{"compound": "reaction Ir(MeCp)(cod)* + O* → Ir(cyclo[C(CH2)CHCHCHCH])(cod)* + OH* on Ir(211)", "system": "cod: 1,5-cyclooctadiene", "method": "harmonic transition-state theory on rev-vdW-DF2", "remark": "this method missed its lab check on barriers", "log10 k_fwd (s⁻¹ per site, unit coverages) at 200 °C": -2.0, "log10 k_fwd (s⁻¹ per site, unit coverages) at 300 °C": 0.5, "log10 k_fwd (s⁻¹ per site, unit coverages) at 400 °C": 2.3, "log10 kb (s⁻¹ per site, unit coverages) at 300 °C": -5.5}
{"compound": "splitting of Ti(HBr)NBr* into TiNBr* + HBr* on the mixed nitrogen/titanium-terminated TiN(100) surface", "method": "harmonic transition-state theory on r²SCAN+rVV10//rev-vdW-DF2", "remark": "the same calculation in rev-vdW-DF2 missed its lab check on barriers; freeing the products takes more than this barrier; the barrier may be far too high, as the path may not begin at the reactant's lowest pose; only an estimate, as no saddle converged; a reactant or product has no intact minimum", "200 °C forward rate constant, log10(k/s⁻¹)": 11.4, "300 °C forward rate constant, log10(k/s⁻¹)": 11.6, "400 °C forward rate constant, log10(k/s⁻¹)": 11.7}